According to HSE06 hybrid DFT, AlCu2Pt3 (Cmmm, orthorhombic) has an enthalpy of formation of -0.66 eV atom⁻¹. According to r2SCAN+rVV10, WHfSnS6 (P3m1, trigonal) has an enthalpy of formation of -0.97 eV atom⁻¹. According to TPSS, CaIrO3-type gallium oxide (remark: doubtful: it includes the strain energy of another functional's geometry) has an enthalpy of formation of -1.68 eV atom⁻¹. In the lab, Ga2O3 (β, monoclinic, C2/m) shows a formation enthalpy of -1089.1 kJ/mol. At the r2SCAN meta-GGA level, Cu5Ag5Sn2 (Pmmm) shows an enthalpy of formation of 0.08 eV atom⁻¹. According to DFT (PBEsol), Cs2MoOCl5 (I4mm) has an enthalpy of formation of -1.68 eV atom⁻¹. At the OFR2 level, PdNi3Co4 (P2/m, monoclinic) (remark: doubtful: it includes the strain energy of another functional's geometry) shows an enthalpy of formation of 0.05 eV atom⁻¹. At the PET-OMat-S (machine-learned potential) level, CoTi3S6 (R3, rhombohedral) (45% unlike-species pairs, R3 ordering) shows an enthalpy of formation of -1.16 eV atom⁻¹. At the DFT (PBEsol) level, PdPt2Ni2Ru (I-4m2, tetragonal) shows an enthalpy of formation of -0.01 eV atom⁻¹.